Computed values

When Ag$_{5}$O$_{6}$Te [C2/m, #12] is calculated with DFT-r2SCAN, the plasma frequency is 1.78 eV, the rms Fermi velocity is 2.86 ×10⁵ m/s, the resistivity times mean free path is 44.9 ×10⁻¹⁶ Ω m², the lowest plasma frequency is 0.56 eV, the highest plasma frequency is 2.90 eV and the resistivity times mean free path along best axis is 17.0 ×10⁻¹⁶ Ω m². We ran DFT-r2SCAN on Ni$_{12}$Si$_{7}$Y$_{2}$ [P-6, #174] and found that its plasma frequency is 2.24 eV, its rms Fermi velocity is 2.48 ×10⁵ m/s, its resistivity times mean free path is 25.8 ×10⁻¹⁶ Ω m², its lowest plasma frequency is 1.66 eV, its highest plasma frequency is 3.09 eV and its resistivity times mean free path along best axis is 15.0 ×10⁻¹⁶ Ω m². We ran DFT-r2SCAN on Y2RuPdAl4 [Amm2] and found that its plasma frequency is 3.60 eV, its rms Fermi velocity is 3.98 ×10⁵ m/s, its resistivity times mean free path is 16.2 ×10⁻¹⁶ Ω m², its lowest plasma frequency is 3.13 eV, its highest plasma frequency is 4.29 eV and its resistivity times mean free path along best axis is 12.1 ×10⁻¹⁶ Ω m². We ran DFT-r2SCAN on Ba$_{3}$InRh$_{2}$ [P2$_{1}$/c, #14] and found that its plasma frequency is 1.23 eV, its rms Fermi velocity is 2.12 ×10⁵ m/s, its resistivity times mean free path is 74.2 ×10⁻¹⁶ Ω m², its lowest plasma frequency is 1.09 eV, its highest plasma frequency is 1.38 eV and its resistivity times mean free path along best axis is 59.3 ×10⁻¹⁶ Ω m². When Cu$_{3}$FePd$_{4}$ [P4/mmm, #123] is calculated with DFT-r2SCAN, the plasma frequency is 5.02 eV, the rms Fermi velocity is 6.91 ×10⁵ m/s, the resistivity times mean free path is 16.1 ×10⁻¹⁶ Ω m², the lowest plasma frequency is 4.69 eV, the highest plasma frequency is 5.18 eV and the resistivity times mean free path along best axis is 14.5 ×10⁻¹⁶ Ω m². When Ga$_{3}$Ir$_{4}$MgY$_{2}$ [P-4m2, #115] is calculated with DFT-r2SCAN, the plasma frequency is 3.86 eV, the rms Fermi velocity is 4.83 ×10⁵ m/s, the resistivity times mean free path is 16.7 ×10⁻¹⁶ Ω m², the lowest plasma frequency is 3.44 eV, the highest plasma frequency is 4.06 eV and the resistivity times mean free path along best axis is 15.1 ×10⁻¹⁶ Ω m². We ran DFT-r2SCAN on AlAu$_{4}$CaIn$_{2}$ [R-3m, #166] and found that its plasma frequency is 6.00 eV, its rms Fermi velocity is 9.82 ×10⁵ m/s, its resistivity times mean free path is 13.9 ×10⁻¹⁶ Ω m², its lowest plasma frequency is 4.33 eV, its highest plasma frequency is 6.69 eV and its resistivity times mean free path along best axis is 11.6 ×10⁻¹⁶ Ω m². We ran DFT-r2SCAN on Cu2C3S3 [P-1] and found that its plasma frequency is 1.72 eV, its rms Fermi velocity is 3.61 ×10⁵ m/s, its resistivity times mean free path is 64.6 ×10⁻¹⁶ Ω m², its lowest plasma frequency is 1.01 eV, its highest plasma frequency is 2.32 eV and its resistivity times mean free path along best axis is 39.5 ×10⁻¹⁶ Ω m². We ran DFT-r2SCAN on CdNdTl [P6$_{3}$/mmc, #194] and found that its plasma frequency is 3.53 eV, its rms Fermi velocity is 5.10 ×10⁵ m/s, its resistivity times mean free path is 22.1 ×10⁻¹⁶ Ω m², its lowest plasma frequency is 3.52 eV, its highest plasma frequency is 3.54 eV and its resistivity times mean free path along best axis is 19.3 ×10⁻¹⁶ Ω m². When AgZnGa5 [C2/c] is calculated with DFT-r2SCAN, the plasma frequency is 6.03 eV, the rms Fermi velocity is 8.66 ×10⁵ m/s, the resistivity times mean free path is 12.7 ×10⁻¹⁶ Ω m², the lowest plasma frequency is 5.86 eV, the highest plasma frequency is 6.22 eV and the resistivity times mean free path along best axis is 11.9 ×10⁻¹⁶ Ω m². We ran DFT-r2SCAN on Rh$_{2}$Sc$_{2}$Zn$_{15}$ [R-3m, #166] and found that its plasma frequency is 3.33 eV, its rms Fermi velocity is 4.65 ×10⁵ m/s, its resistivity times mean free path is 22.7 ×10⁻¹⁶ Ω m², its lowest plasma frequency is 3.06 eV, its highest plasma frequency is 3.81 eV and its resistivity times mean free path along best axis is 18.8 ×10⁻¹⁶ Ω m². We ran DFT-r2SCAN on AlGaPt$_{4}$Y$_{2}$ [P-3m1, #164] and found that its plasma frequency is 4.87 eV, its rms Fermi velocity is 5.91 ×10⁵ m/s, its resistivity times mean free path is 13.6 ×10⁻¹⁶ Ω m², its lowest plasma frequency is 4.08 eV, its highest plasma frequency is 5.23 eV and its resistivity times mean free path along best axis is 12.5 ×10⁻¹⁶ Ω m². We ran DFT-r2SCAN on AuSi$_{4}$Ti$_{4}$ [C2/m, #12] and found that its plasma frequency is 2.76 eV, its rms Fermi velocity is 3.10 ×10⁵ m/s, its resistivity times mean free path is 21.8 ×10⁻¹⁶ Ω m², its lowest plasma frequency is 2.50 eV, its highest plasma frequency is 3.13 eV and its resistivity times mean free path along best axis is 17.6 ×10⁻¹⁶ Ω m². We ran DFT-r2SCAN on V4WIr5 [P4/mmm] and found that its plasma frequency is 6.41 eV, its rms Fermi velocity is 5.18 ×10⁵ m/s, its resistivity times mean free path is 6.80 ×10⁻¹⁶ Ω m², its lowest plasma frequency is 5.57 eV, its highest plasma frequency is 6.79 eV and its resistivity times mean free path along best axis is 5.76 ×10⁻¹⁶ Ω m². We ran DFT-r2SCAN on Ir$_{2}$Ti$_{3}$Zn$_{3}$ [P-62m, #189] and found that its plasma frequency is 3.07 eV, its rms Fermi velocity is 3.15 ×10⁵ m/s, its resistivity times mean free path is 17.9 ×10⁻¹⁶ Ω m², its lowest plasma frequency is 3.00 eV, its highest plasma frequency is 3.22 eV and its resistivity times mean free path along best axis is 17.4 ×10⁻¹⁶ Ω m². We ran DFT-r2SCAN on Cu$_{2}$Ni$_{12}$Si$_{7}$ [P-6, #174] and found that its plasma frequency is 4.23 eV, its rms Fermi velocity is 4.79 ×10⁵ m/s, its resistivity times mean free path is 13.9 ×10⁻¹⁶ Ω m², its lowest plasma frequency is 3.93 eV, its highest plasma frequency is 4.77 eV and its resistivity times mean free path along best axis is 9.81 ×10⁻¹⁶ Ω m². We ran DFT-r2SCAN on Ga$_{3}$Ge$_{2}$Sr$_{3}$ [Cmcm, #63] and found that its plasma frequency is 2.59 eV, its rms Fermi velocity is 4.46 ×10⁵ m/s, its resistivity times mean free path is 37.4 ×10⁻¹⁶ Ω m², its lowest plasma frequency is 1.33 eV, its highest plasma frequency is 3.71 eV and its resistivity times mean free path along best axis is 20.0 ×10⁻¹⁶ Ω m². We ran DFT-r2SCAN on niccolite (AsNi) and found that its plasma frequency is 6.69 eV, its rms Fermi velocity is 7.31 ×10⁵ m/s, its resistivity times mean free path is 8.47 ×10⁻¹⁶ Ω m², its lowest plasma frequency is 6.54 eV, its highest plasma frequency is 6.99 eV and its resistivity times mean free path along best axis is 7.77 ×10⁻¹⁶ Ω m². We ran DFT-r2SCAN on Pd$_{5}$RhSc$_{4}$ [C2/m, #12] and found that its plasma frequency is 3.28 eV, its rms Fermi velocity is 3.92 ×10⁵ m/s, its resistivity times mean free path is 20.0 ×10⁻¹⁶ Ω m², its lowest plasma frequency is 3.06 eV, its highest plasma frequency is 3.40 eV and its resistivity times mean free path along best axis is 18.9 ×10⁻¹⁶ Ω m². When LaPt$_{2}$Y$_{2}$ [P4/mbm, #127] is calculated with DFT-r2SCAN, the plasma frequency is 3.08 eV, the rms Fermi velocity is 3.04 ×10⁵ m/s, the resistivity times mean free path is 17.1 ×10⁻¹⁶ Ω m², the lowest plasma frequency is 3.05 eV, the highest plasma frequency is 3.14 eV and the resistivity times mean free path along best axis is 15.6 ×10⁻¹⁶ Ω m². We ran DFT-r2SCAN on HfNa$_{3}$Np$_{2}$S$_{6}$ [C2/m, #12] and found that its plasma frequency is 1.62 eV, its rms Fermi velocity is 2.69 ×10⁵ m/s, its resistivity times mean free path is 54.8 ×10⁻¹⁶ Ω m², its lowest plasma frequency is 0.97 eV, its highest plasma frequency is 1.97 eV and its resistivity times mean free path along best axis is 37.3 ×10⁻¹⁶ Ω m². We ran DFT-r2SCAN on PtSc$_{2}$Si$_{3}$ [Fmmm, #69] and found that its plasma frequency is 3.27 eV, its rms Fermi velocity is 3.87 ×10⁵ m/s, its resistivity times mean free path is 18.8 ×10⁻¹⁶ Ω m², its lowest plasma frequency is 2.65 eV, its highest plasma frequency is 3.58 eV and its resistivity times mean free path along best axis is 16.2 ×10⁻¹⁶ Ω m². We ran DFT-r2SCAN on HfRhY [Pnma, #62] and found that its plasma frequency is 2.45 eV, its rms Fermi velocity is 2.46 ×10⁵ m/s, its resistivity times mean free path is 22.6 ×10⁻¹⁶ Ω m², its lowest plasma frequency is 2.08 eV, its highest plasma frequency is 2.99 eV and its resistivity times mean free path along best axis is 16.5 ×10⁻¹⁶ Ω m². When HfOs$_{2}$ Laves phase is calculated with DFT-r2SCAN, the plasma frequency is 2.86 eV, the rms Fermi velocity is 2.42 ×10⁵ m/s, the resistivity times mean free path is 16.5 ×10⁻¹⁶ Ω m², the lowest plasma frequency is 2.49 eV, the highest plasma frequency is 3.49 eV and the resistivity times mean free path along best axis is 11.8 ×10⁻¹⁶ Ω m².